Simulation summary

Compound; System; Functional; Result
Ni(CH2CHCH2)2 adsorbed on Al/Ni-terminated NiAl(110) precovered with 2.1 CH2CHCH2 per nm²; 0.94 nm² cell; rev-vdW-DF2; "nearest-neighbor distance from adsorbate Ni to surface Ni 2.42 Å; d_min(Ni–Al), adsorbate Ni to surface Al 2.56 Å; d_min(C–Al), adsorbate C to surface Al 2.08 Å; maximum Ni–C bond distance in the adsorbate 2.21 Å; d_max(C-C) within the adsorbate 1.51 Å"
Ni(cyclo[CCHCHCHCH]) adsorbed on Si-terminated NiSi2(111) precovered with 15.6 Ni per nm²; periodic surface cell of 1.15 square nanometres; rev-vdW-DF2; "nearest-neighbor distance from adsorbate Ni to surface Ni 2.38 Å; d_min(Ni–Si), adsorbate Ni to surface Si 2.52 Å; d_min(C–Ni), adsorbate C to surface Ni 1.91 Å; d_max(C-C) within the adsorbate 1.46 Å; Ni–C bond length in the adsorbate 2.09 Å"